amorphous InGaZnO4 with 6.9 OH per nm², band of the Hf-O stretch of O bonded to Hf and In (mixed with the In-O stretch of O bonded to Hf and In; one mode per cell) at the reacting site after the step O-H* + O-HfCl3* → (O)2HfCl2* + HCl (earlier: HfCl4 binds at O-H and loses Cl as HCl), 1.2 nm² cell by GGA-PBEsol (remark: not checked against measurements; one small patch, and a learned potential made the glass; the product may have lower forms; rough, from few k-points) -> infrared intensity (per cell, summed over both in-plane directions) 250 km/mol
amorphous multicomponent oxide with In, Ga and Zn cations in a mole ratio of 3:1:1, metal atom (of those within 4 Å) whose 1s level changes most at interstitial H (charge +1) by r2SCAN ΔSCF (remark: not checked against measurements; a learned potential made the glass; without the cell's charged background, about 0.2 eV higher per unit of positive charge; some sites aren't minima in HSE06; some sites include a lasting rearrangement of the glass) -> core-level In 3d binding-energy shift (relative to its element's mean in the defect-free film, mean over 22 sites where that is In) 0.22 eV, core-level In 3d binding-energy shift (relative to its element's mean in the defect-free film, lowest of 22 sites where that is In) -0.37 eV, core-level In 3d binding-energy shift (relative to its element's mean in the defect-free film, highest of 22 sites where that is In) 0.68 eV, core-level In 3d binding-energy shift (relative to its element's mean in the defect-free film, mean over the 8 sites where it's bonded to 5 O) 0.36 eV, core-level In 3d binding-energy shift (relative to its element's mean in the defect-free film, mean over the 13 sites where it's bonded to 6 O) 0.12 eV
fluorine diffusion in the Rh lattice by GGA-PBEsol (remark: the same calculation in r2SCAN missed its lab check) -> activation energy including any defect formation 2.47 eV
BHOC(CH<sub>3</sub>)(CHC(CH<sub>3</sub>)(O))* → BOC(CH<sub>3</sub>)(CHC(CH<sub>3</sub>)(O))* + H* on Mo(111) by RPBE//rev-vdW-DF2 -> activation barrier from the adsorbed reactant 0.18 eV
amorphous gallium zinc oxide with an atomic Ga:Zn ratio of 1:1, O atom (bonded to 4 Zn at 1.91 to 2.05 Å), defect-free, quenched sample 7 by r2SCAN meta-GGA (remark: such values missed their lab check; a learned potential made the glass) -> quadrupole coupling C_Q of ¹⁷O 2.22 MHz, field-gradient asymmetry η 0.52
amorphous multicomponent oxide with In, Ga and Zn cations in a mole ratio of 1:4:1, Ga atom (neighbours O at 1.89, 1.93, 2.02 and 2.05 Å; H at 1.56 Å; nearest metal Ga at 3.01 Å; 1.56 Å from the defect) at interstitial H (charge -1; as H on metal; nearest metals Ga at 1.6 Å, Zn at 2.7 Å, Ga at 3.1 Å, Ga at 3.2 Å and Zn at 3.3 Å) by HSE06 on r2SCAN geometries (remark: such values missed their lab check; a learned potential made the glass; usually not the lowest form at this charge) -> quadrupole coupling C_Q of ⁷¹Ga -32.5 MHz, field-gradient asymmetry η 0.16
low quartz (silica), As-C pair (As<sub>Si</sub>–C<sub>O</sub>), net spin 0 μB at charge +1 and 1 μB at charge 0 by r2SCAN meta-GGA (remark: it has rearranged away from the named sites; the same atoms are lower as another defect; such values missed their lab check) -> emission width at 0 K (electron capture at charge +1) 0.66 eV
amorphous multicomponent oxide with In, Ga and Zn cations in a mole ratio of 1:3:6, O atom (of a hydroxyl; neighbours Ga at 1.92 Å (which has 4 O), Zn at 1.98 Å (4 O); H at 0.980 Å; 0.98 Å from the defect) at interstitial H (charge -1; as a hydroxyl; nearest metals Zn at 2.4 Å, Ga at 2.4 Å, Ga at 2.6 Å, Ga at 2.8 Å and Zn at 3.1 Å) by r2SCAN meta-GGA (remark: not checked against measurements; a learned potential made the glass; metals trap two of the electrons, and in HSE06 such forms are almost never as stable as charge +1; without the cell's charged background, about 0.2 eV higher per unit of positive charge; with the core hole its sign may differ) -> initial-state O 1s binding-energy shift (relative to its element's mean in the defect-free film) 0.78 eV, initial-state O 1s binding-energy shift (relative to the same atom without the defect) 0.13 eV
RuCp2 adsorbed on fluorinated monoclinic ZrO2(001), with 7.5 bridging F per nm², coverage 0.93 per nm², intact by HSE06-D3//r2SCAN+rVV10 (remark: not checked against measurements) -> adsorption energy (negative if bound) -0.84 eV
4H-SiC in P63mc, N on C's site next to O on C's site, on the hexagonal site of C and the quasi-cubic site of C, net spin 1 μB at charge 0 and 0 μB at charge -1, in a metastable form at charge -1 by r2SCAN meta-GGA (remark: one charge is never the lowest (negative U); one charge would lose its carrier to a band; from an extrapolated curve; such barriers missed their lab check, and real ones can be far lower) -> classical capture barrier from the configuration-coordinate curves (hole capture at charge -1) 1.30 eV
rutile tin dioxide in P4<sub>2</sub>/mnm, no. 136, Mo substituting for Sn (Mo<sub>Sn</sub>), charge 0, spin 1, about C2h symmetry, nucleus: Sn with 6 O at 2.06 to 2.07 Å, 3.72 Å from the atom with the most spin, mean of 2 alike by DD-PBE0 on HSE06 geometries (remark: the isotropic part lacks core polarization) -> isotropic ¹¹⁹Sn hyperfine coupling a -84.4 MHz, axial ¹¹⁹Sn hyperfine coupling b (A∥ = a + 2b) -2.31 MHz
bixbyite yttria, Zr-vacancy pair (Zr<sub>Y</sub>–Va<sub>O</sub>), charge 0, spin 1/2, on the Y site with 6 O at a mean 2.28 Å, about C1 symmetry by r2SCAN on HSE06 geometries -> net spin on all the O atoms 0.32 electrons, net spin on all the Y atoms 0.52 electrons, net spin on all the Zr atoms 0.15 electrons